Calculated properties

At the r²SCAN + defect scattering theory level, off-center Ni on the Ti site in TiSi₂ (Cmcm) (remark: not checked against measurements) shows a residual resistivity in the dilute limit (averaged over directions) of 102 μΩ cm per at.%, a residual resistivity in the dilute limit (along a) of 80.2 μΩ cm per at.%, a residual resistivity in the dilute limit (along b) of 175 μΩ cm per at.% and a residual resistivity in the dilute limit (along c) of 50.8 μΩ cm per at.%.